When Re3S4Te2 [P3m1, trigonal] is calculated with HSE06+D3(BJ), the density of electronic states g(E) within roughly 0.2 eV on either side of the Fermi level is 0.406 states/eV per atom.
When MnB2 [P6/mmm] (+1.2% uniaxial strain along [0001]) is calculated with rVV10+SOC, the total magnetic moment per atom is 0.0 μB/atom. Experimentally, unstrained MnB2 (P6/mmm) has a saturation moment per atom of 0.19 μB (per Mn atom, corrected for Mn3B4 impurity).
We ran DSH+SOC on rocksaline MgWN2 and found that its calculated direct band gap is 2.313 eV.
We ran HSE06 on LiGeNO [Pmmn, orthorhombic] and found that its calculated energy band gap is 3.3 eV.
We ran r2SCAN on the V-Pt compound V3Pt4 [I4/mmm, tetragonal] and found that its E_form is -0.5 eV/atom.
When indium germanate [Fd-3m, cubic] (+1.5% (111) biaxial strain) is calculated with HSE06, the lattice parameter a is 9.772 Å, the theoretical density is 6.936 g cm⁻³, the mean NN distance is 1.941 Å, the distance from germanium to the closest atom in its first coordination shell is 1.855 Å, the maximum first-shell Ge–neighbour separation r_max is 1.911 Å and the strain along the (111) plane normal is -1.565 %.
When Na3NbS2Se2 [Cmm2, orthorhombic] is calculated with HSE06, the calculated energy band gap is 3.5 eV.
When K2SI3Br3 [Fmm2, orthorhombic] (+2.4% (001) biaxial strain) is calculated with PBEsol, the V/N is 34 A^3/atom.
We ran r2SCAN on Sc5HfN6 (scandium hafnium nitride) [C2/m, monoclinic] (uniaxial [100] strain of -0.5%) and found that its lattice parameter a is 5.493 Å, its cell length b is 9.566 Å, its c lattice constant is 5.521 Å, its theoretical density is 5.914 g cm⁻³, its mean NN distance is 2.230 Å and its distance from hafnium to the closest atom in its first coordination shell is 2.214 Å.
When InGa3SbAs3 [P1, triclinic] is calculated with r2SCAN, the theoretical density is 5.432 g cm⁻³, the mean NN distance is 2.501 Å, the lattice parameter a is 7.219 Å, the cell length b is 8.334 Å, the c lattice constant is 8.339 Å and the ⟨dNN⟩ (Ga site, 4-fold coordination) is 2.527 Å.
When arsenic [R-3m, rhombohedral] is calculated with rev-vdW-DF2, the lattice parameter a is 3.710 Å, the c lattice constant is 23.62 Å, the theoretical density is 5.302 g cm⁻³ and the mean NN distance is 2.534 Å. In the lab, As (grey, rhombohedral, R-3m) shows a density of 5.7 g/cm³.
We ran PBEsol on the Sc-Ti-Mn-Cu compound Sc4TiMnCu6 [P-3m1, trigonal] and found that its calculated energy band gap is 0.0 eV.
When wurtzite-kesterite Ag2ZnSiS4 (uniaxial [001] strain of +0.5%) is calculated with HSE06, the conduction-band effective mass is 0.23 m0.
When ZnRhF6 (zinc rhodium fluoride) [R-3, rhombohedral] is calculated with HSE06, the calculated energy band gap is 2.2 eV.
We ran MACE-MPA-0 (machine-learned potential) on Y2Os2CGe2 [C2/m, monoclinic] and found that its Hill-averaged shear modulus GH is 55.32 GPa, its VRH Young's modulus is 142.9 GPa, its Poisson's ratio (Hill) is 0.291, its longitudinal wave speed cL in a polycrystal is 4.427 km s⁻¹, its transverse elastic wave velocity in the polycrystal is 2.401 km s⁻¹ and its Debye temperature from elastic constants is 306.1 K.
We ran r2SCAN on Fr2AgF6 (francium silver fluoride) [Fm-3m, cubic] and found that its lattice parameter a is 9.199 Å, its theoretical density is 5.699 g cm⁻³ and its mean NN distance is 2.271 Å.
When Ta4ReWMnCr [Pmm2] is calculated with PET-OMat-S (machine-learned potential), the E_form is -0.2 eV/atom.
We ran PET-OMAD-S (machine-learned potential) on CdHgSe2 [Imma] and found that its V/N is 23 A^3/atom.
We ran r2SCAN on Ca2MnS3 [P-3m1] (remark: not the ground state) and found that its total magnetic moment per atom is 0.8 μB/atom.
When LuAgS2 (lutetium silver sulfide) [I4_1md, tetragonal] (at 1.5 gigapascals) is calculated with DD-r2SCANH, the calculated direct band gap is 3.541 eV.
When CuCoRhF6 (copper cobalt rhodium fluoride) [P312, trigonal] is calculated with PBEsol, the total magnetic moment per atom is 0.3 μB/atom.
We ran PBEsol on Pb3CdSSe3 [P4mm, tetragonal] (-0.5% (001) biaxial strain) and found that its elastic strain energy is 0.696 meV/atom and its mean in-plane normal stress in the tension-positive convention is -0.750 GPa.
When AuAlTi2O6 (gold aluminum titanium oxide) [P4/mmm, tetragonal] (at 3 gigapascals) is calculated with r2SCAN, the V/N is 11 A^3/atom.
When the Fe-Rh-Pd-Ni compound Fe3Rh2PdNi6 [Pmm2, orthorhombic] is calculated with HSE06, the E_form is -0.3 eV/atom.